First-principles data

| Compound | Case | Theory | Remark | Result |
|---|---|---|---|---|
| N_O defect at the (11$\bar{2}$0) 180° domain wall in R3c LiNbO$_{3}$ | Y wall, q = -1, defect at rhombohedral fractional coordinates (0.625, 0.875, 0.25) of the non-polar parent, wall area per defect 82 Å² | r2SCAN+rVV10 | not checked against measurements; the two domains differ here, though by symmetry they shouldn't; uncorrected for its images' field, which can attract the wall | defect-to-DW binding energy (positive means attraction) -0.005 eV; magnitude of ΔE between the domains on either side of the wall 0.033 eV |
| Gd substituting for Hf at the 180° domain wall on (100) in ferroelectric orthorhombic (Pca2_1) Hf$_{0.5}$Zr$_{0.5}$O$_{2}$ | tetragonal pattern continued through the wall, zero offset of the polar layers, cation order of alternating c planes, one defect (q = -1) per 51 Å² of wall, located at (0, 0, 0) in the cell of the nonpolar parent | HSE06 on r2SCAN+rVV10 geometries | not checked against measurements; the two domains differ here, though by symmetry they shouldn't; the fixed cell favours places midway through a step; uncorrected for its images' field, which can attract the wall | defect-to-DW binding energy (positive means attraction) 0.002 eV |
| Nb substituting for Hf at the 180° domain wall on (010) in ferroelectric orthorhombic (Pca2_1) HfO$_{2}$ | same tetragonal distortion in both domains, no polar-layer offset, q = +1, defect at nonpolar parent coordinates (0, 0, 0), 53 Å² of DW per defect | r2SCAN+rVV10 | not checked against measurements; uncorrected for its images' field, which can attract the wall | defect-to-DW binding energy (positive means attraction) 0.236 eV; magnitude of ΔE between the domains on either side of the wall 0.001 eV |
| Ce in place of Hf at the 180° domain wall on (010) in polar orthorhombic (Pca21) HfO2 | with the tetragonal pattern reversed and the polar layers in register, which is locally Pbca, charge 0, defect at (0, 0, 0) of the non-polar parent's cell, one defect per 53 Å² of wall | HSE06 on r2SCAN+rVV10 geometries | not checked against measurements | defect-to-DW binding energy (positive means attraction) 0.012 eV; magnitude of ΔE between the domains on either side of the wall 0.001 eV |